Calculations on the reaction O-H* + HfI4 → O-HfI3* + HI at a full inhibitor layer of butylphosphonic acid (bound by BuPO3H2 + OH* → PC4H10O3* + H2O; 3.4 per nm²), less one molecule per cell, on amorphous SiO2 with 4.1 OH per nm² (1.45 nm² cell, gas at 10 Pa) with transition-state theory on rev-vdW-DF2//r²SCAN+rVV10 (remark: not checked against measurements; an unconfirmed saddle; one patch of a glass that a learned potential made; the slab has a lower form; with estimated vibrations) yield a log10 of the rate constant of the reaction from the adsorbed state in s⁻¹ (250 °C) of -0.4. With r²SCAN+rVV10, we obtain for the reaction Ge2H6(g) → GeH3* + GeH3* (dissociative adsorption; the two halves go to facing atoms of two dimer rows) at whichever two nearby dimer atoms give the lowest path (bare Ge and bare Ge) on clean Si(001) (2×1) with two atomic layers of Ge on top (A = 2.36 nm² per surface cell) a zero-point correction to the activation barrier (from the adsorbed state) of 0.01 eV, a zero-point correction to the transition-state energy (relative to the separated reactants) of 0.01 eV, a zero-point correction to the adsorption energy before reaction of 0.00 eV and a zero-point correction to the reaction energy (from the separated reactants to the product) of 0.03 eV. Calculations on a surface Zr atom (bonded to 6 O, and to O of the adsorbate; 1.6 Å below the adsorbate-free surface's top heavy atom) beside intact adsorbed Mo(CO)6 on hydroxylated m-ZrO2(-111) at a bridging OH coverage of 4.5 nm⁻² (surface coverage 0.75 nm⁻²) with PBEsol ΔSCF on r²SCAN+rVV10 geometries (remark: its lab check passed, but had no case like this; its calibration, in a metal, may not carry over; less sure for a transition metal in a compound) yield a core-level Zr 3d5/2 binding energy (from the vacuum level of the adsorbate-free surface, calibrated to one measured line) of 185.60 eV. With r²SCAN, we obtain for a Zn atom (neighbours O at 1.90, 1.97 and 2.10 Å; H at 1.62 Å; nearest metal Zn at 2.83 Å; 1.62 Å from the defect) at an O vacancy holding two H (charge 0; as two H on metals; the missing O was bonded to 3 Zn; nearest metals Zn at 1.6 Å, Zn at 2.1 Å, Zn at 2.3 Å, Zn at 3.1 Å and In at 3.7 Å) in non-crystalline InGaZnO4 formed by cooling at 270 kelvin per picosecond (remark: not checked against measurements; a learned potential made the glass; with the core hole its sign may differ) an initial-state Zn 1s binding-energy shift (relative to its element's mean in the defect-free film) of 0.40 eV and an initial-state Zn 1s binding-energy shift (relative to the same atom without the defect) of 0.51 eV. Calculations on an F atom (in C2H2F3O2; bonded to C; one of 3 alike) of reacted CF3COOH (turned into C2H2F3O2 (with H from the slab, on Ru)) on Ru(0001) slab with H adatoms in threefold fcc sites at full monolayer coverage (surface coverage 0.99 nm⁻²) with r²SCAN on r²SCAN+rVV10 geometries (remark: other products may be lower) yield a Bader charge of F (ground state) of -0.66 e, a Bader charge of F (with the core hole, counting its charge) of 0.06 e, an adsorbate's gain of Bader electrons with the core hole (which overstates the charge transfer) of 0.28 and a range of the initial-state F 1s shifts over the like atoms (highest less lowest) of 0.06 eV. With rev-vdW-DF2, we obtain for an ordered monolayer of the sulfonic acid C18H38O3S (R-SO3H → RSO3* + H*, R = octadecyl, H* on a surface anion) on TiO2 (anatase, (101) surface, no adsorbates) (3.45 molecules/nm², 2 per cell) (remark: this kind of calculation missed its lab check; such changes were mostly too negative) a change in work function on coating (the step in the vacuum level, with no band bending) of -0.40 eV. Calculations on Ca-for-Hf substitution at the (010)-plane 180° ferroelectric domain wall in o-phase (Pca2_1) Hf0.5Zr0.5O2 (Pbca-like wall with tetragonal mode reversed and polar layers in registry, layered cation order along c, q = -2, defect at (0, 0, 0) in the nonpolar parent cell, one defect per 53 Å² of wall, wall motion with O passing through the cation plane) with r²SCAN on r²SCAN+rVV10 geometries (remark: not checked against measurements; uncorrected for its images' field, which can attract the wall) yield a barrier for the wall to step through the defect (easier direction) of 0.913 eV, a barrier for the wall to step through the defect (harder direction) of 0.959 eV, a highest overall climb for the wall to pass the defect (easier direction) of 0.913 eV and a highest overall climb for the wall to pass the defect (harder direction) of 0.959 eV. With rev-vdW-DF2, we obtain for the midpoint geometry between the AbA-BcB and AbA-CaC stacking orders of R-type bilayer MoSe2 (stacking listed bottom to top, anions in uppercase, symmetric dual-gate doping, electronic temperature 300 K, fixed atomic positions) (remark: not checked against measurements) an electronic free energy relative to AbA BcB stacking with 3×10¹³ electrons per cm² of 17.30 meV per unit cell. Calculations on F_i in cassiterite (SnO2) (ground-state configuration along the migration path) with HSE06 (remark: a rival form or path lies close; not checked against measurements) yield a relaxation volume (charge +1, Fermi level at the valence band top) of 6.7 Å³ and a relaxation volume (charge +1, Fermi level at the conduction band bottom) of 15.5 Å³. With r²SCAN-D4//ωB97X-D3(BJ), we obtain for the gas-phase EI fragmentation GeHI2 + e⁻ → [GeHI]⁺ + I + 2e⁻ (remark: not checked against measurements) a thermochemical threshold energy at 0 K of 10.43 eV. Calculations on loss of CO⁺ from gaseous FeF2(CO)4⁺ to leave neutral FeF2(CO)3 with ωB97M-V//ωB97X-D3(BJ) (remark: not checked against measurements; a ground state's spin is unsure) yield a dissociation energy at 0 K of 5.70 eV. Calculations on hexagonal GeNb3S6 (P6_3/mcm) (r²SCAN geometry) with HSE06 yield a ballistic conductance per area (across the (0001) plane) of 0.0601 ×10¹⁵ S/m², a ballistic conductance per area (across the (10-10) plane) of 0.266 ×10¹⁵ S/m², a ballistic conductance per area (across the (11-20) plane) of 0.267 ×10¹⁵ S/m² and a ballistic conductance per area (across the (10-11) plane) of 0.250 ×10¹⁵ S/m². Calculations on Nb_Si in 4H-SiC (at the k site of Si, total magnetic moment 1 μ_B for q = 0 and 2 μ_B for q = -1) with HISS (remark: such values missed their lab check) yield a vertical emission energy if radiative (electron capture at charge 0) of 0.18 eV, a vertical photoionization energy (electron release from charge -1) of 0.95 eV, a vertical emission energy if radiative (hole capture at charge -1) of 2.73 eV and a vertical photoionization energy (hole release from charge 0) of 3.50 eV. With rev-vdW-DF2//r²SCAN+rVV10, we obtain for the reaction AlCl* + 2 F* → Al vacancy + AlF2Cl(g) at a top Al atom (originally bonded to 2 O and 2 F) on amorphous Al2O3 (7.2 F nm⁻²) (surface area of 1.11 nm² per cell) (remark: not checked against measurements; one patch of a glass that a learned potential made; the surface is metastable, as it has a lower form) a desorption energy of the etch product of 2.75 eV. Calculations on the gas-phase ligand exchange MoH2Cp2 + Al(C2H5)3 → MoH(C2H5)Cp2 + AlH(C2H5)2 with ωB97X-D3(BJ) yield an activation entropy at 298 K and 1 bar (from separated reactants, singlet path) of -206.8 J/(mol K) and a zero-point contribution to the activation enthalpy (from separated reactants, singlet path) of 6.1 kJ/mol. Calculations on a nearest-neighbor N_O–H_i pair in ZnO (charge +1, spin 1/2, about Cs symmetry, nucleus: O with 4 Zn at 1.96 to 1.98 Å, 3.22 Å from the atom with the most spin, mean of 2 alike) with HSE06 yield a net p spin on the atom (in its PAW sphere) of 0.018 electrons. Calculations on CH3CH2CH adsorbed on Al-terminated RuAl(100) with r²SCAN+rVV10//rev-vdW-DF2 (remark: the same calculation in rev-vdW-DF2 missed its lab check) yield a formation energy (against CH4(g) and H2(g)) of 2.77 eV. With optB88-vdW//r²SCAN+rVV10, we obtain for the reaction [C4H7O]* + Mo(PhEt)2 → [C4H7O]Mo(PhEt)* + PhEt (Mo(PhEt)2 = bis(ethylbenzene)molybdenum) at a full inhibitor layer of butanal (bound by butanal → C4H7O* + ½ H2; 5.6 per nm²) on bare TiN(100) surface (A = 1.78 nm² per cell) (remark: not checked against measurements; a higher saddle may lie on the way; from a constrained structure, not a true saddle) a transition-state energy (relative to the separated reactants) of 3.83 eV. Calculations on Al replacing Ga at the I_2 fault, (0001) plane, in hexagonal GaN (P6_3mc) (in the q = 0 charge state) with r²SCAN yield a Bader charge of Al (on the site nearest the fault plane) of 2.49 e, a distance from Al to its nearest atom (on the site nearest the fault plane) of 1.897 Å, a Bader charge of Al (far from the fault) of 2.50 e, a distance from Al to its nearest atom (far from the fault) of 1.896 Å and a relaxation volume (far from the fault) of -2.0 Å³. Calculations on the gas-phase dissociation AlH(NEtMe) → Al(NEtMe) + H with ωB97M-V//ωB97X-D3(BJ) (remark: not checked against measurements) yield a bond dissociation energy at 0 K of 1.61 eV. With r²SCAN, we obtain for interstitial Cu in amorphous MgSiO3 (charge state +2, averaged over the lowest-energy site in each cell) (remark: this method missed its lab check; a learned potential made the glass) a distance from Cu to its nearest atom of 1.88 Å. Calculations on the reaction SiCl3N(C(CH3)(NCH3))(CH3)* → Me-amd* + SiCl3* on Ni-terminated δ-Ni2Si(100) (axes b < a < c) (Me-amd: N,N'-dimethylacetamidinate) with optB88-vdW//rev-vdW-DF2 (remark: the same calculation in rev-vdW-DF2 missed its lab check; DFT didn't follow the whole path; further bonds break past the saddle) yield an energy of the transition state relative to the gas-phase reactant of -1.14 eV. With HSE06 on r²SCAN geometries, we obtain for an In atom (neighbours O at 2.06, 2.08, 2.17, 2.19 and 2.24 Å; nearest metal In at 3.09 Å; 2.48 Å from the defect) at interstitial H (charge 0; as H on metal; nearest metals In at 2.0 Å, In at 2.2 Å, Ga at 2.3 Å, In at 2.5 Å and In at 3.3 Å) in a-In–Ga–Zn–O with cation ratio In:Ga:Zn = 4:2:3 (remark: a learned potential made the glass; this form is never the stable one in HSE06) a net s spin on the atom (in its PAW sphere) of -0.002 electrons, a net p spin on the atom (in its PAW sphere) of -0.003 electrons and a net d spin on the atom (in its PAW sphere) of 0.000 electrons. With rev-vdW-DF2, we obtain for atomic I adsorbed on Ni/Si-terminated NiSi(111) precovered with 1.9 (Cp) per nm² (1.54 nm² cell) (remark: this method missed its lab check on clean surfaces) an adsorption energy (negative if bound) of -2.96 eV.